Calculated properties

crystal & symmetry & system & theory & remark & result & measured \\
\hline
RuIrCa & No. 74 & - & HSE06 & - & DOS near EF (about ±0.4 eV) 0.685 states/eV per atom & - \\
Cu2In2SeS3 & C2 & - & PBEsol & - & bulk elastic modulus 73 GPa & - \\
PdMgCa & - & thin (100)-oriented layer, t ≈ 14 Å, outermost Mg atoms replaced with In & r2SCAN & - & work function φ 3.90 eV & - \\
GeAs2Te4 & No. 166 & In_Ge center, substituted fraction x = 1/4 & rVV10 & - & substitution energy E_sub -0.27 eV & - \\
RhNb & No. 123 & Na_Nb center, substituted fraction x = 1/16 & HSE06 & doubtful: it includes the strain energy of another functional's geometry & substitution energy E_sub 2.50 eV & - \\
Pt4Pd2Fe2V & No. 8 & - & r2SCAN & doubtful & crystal density 14.85 g/cm^3; average nearest-neighbor distance 2.628 Å; cell parameter a 11.37 Å; cell length b 3.889 Å; unit-cell parameter c 8.146 Å; β (conventional cell) 134.1 degrees & - \\
θ-tantalum mononitride & No. 187 & Cd_Ta center, substituted fraction x = 1/18 & r2SCAN-L & doubtful: it includes the strain energy of another functional's geometry & substitution energy E_sub 5.36 eV & - \\
Sc6InS4 & P21/m & neutral Sc vacancy (3-fold site), 44-atom cell & HISS & - & DOS near EF (about ±0.4 eV) 0.405 states/eV per atom & - \\
Cu6Au5Pt & No. 71 & - & HSE06 & - & DOS near EF (about ±0.4 eV) 0.195 states/eV per atom & - \\
La3Co3Sb & P63/m & - & PBEsol & - & DOS near EF (about ±0.4 eV) 1.238 states/eV per atom; spin polarization near the Fermi level -42.25 %; largest single-site spin moment (m_max) 0.924 Bohr magnetons & - \\
Sr3Sc4O9 & R3 & K substituting for Sr (site 3 of 3), 1 in 6 & r2SCAN & - & substitution energy E_sub 4.49 eV & - \\
Bi2Zn2Ba & No. 139 & - & HSE06 & - & formation energy -0.46 eV atom⁻¹ & - \\
Sc4GeO8 & C2/m & (100) surface, 10.1 Å film & HISS & - & calculated VBM–CBM gap 6.54 eV & - \\
A15 niobium-germanium & - & Sc_Ge center, substituted fraction x = 1/8 & r2SCAN & - & substitution energy E_sub 1.54 eV & - \\
Sn2Ir2Ba & No. 67 & - & r2SCAN-L & - & DOS near EF (about ±0.4 eV) 0.594 states/eV per atom & - \\
Au8Pt4Ca & No. 12 & V_Au× center (next to 5 Au, 1 Ca and 4 Pt), cell size N_atoms = 26 & PBEsol & - & DOS near EF (about ±0.4 eV) 0.479 states/eV per atom & - \\
h-ditungsten trinitride & - & F_N center (6-fold site), 16.7% F doping & MS-PBEl & - & DOS near EF (about ±0.4 eV) 0.470 states/eV per atom & - \\
YGe2TaO8 & No. 119 & Zr_Y center, substituted fraction x = 1/4 & r2SCAN & - & total spin magnetic moment of the cell 0.999 Bohr magnetons; largest single-site spin moment (m_max) 0.198 Bohr magnetons & - \\
Sn2Zn3MgO8 & No. 12 & - & HSE06 & - & calculated width of the largest electronic gap close to EF 3.079 eV; calculated HOMO-LUMO gap 3.079 eV & - \\
VCa3N3 & No. 63 & Sn_V center, substituted fraction x = 1/4 & r2SCAN+rVV10 & - & total spin magnetic moment of the cell 1 Bohr magnetons; largest single-site spin moment (m_max) 0.119 Bohr magnetons & - \\
beta-V2O5 & P21/m & Ge substituting for O (site 5 of 5), 1 in 20 & TASK & - & calculated width of the largest electronic gap close to EF 0.444 eV; calculated HOMO-LUMO gap 0.218 eV & undoped V2O5 (Pmmn): band gap = 2.3 eV \\
RuRhAl2 & Fm-3m & neutral Al-on-Rh antisite, 32-atom cell, from the pure elements & SevenNet-l3i5 (machine-learned potential) & - & energy of formation 1.49 eV & - \\
Ga4Rh5Mo & No. 123 & - & r2SCAN & - & DOS near EF (about ±0.2 eV) 0.444 states/eV per atom & - \\
Ti3VN4 & Cmmm & - & r2SCAN & - & volume 9.3 Å3/atom & - \\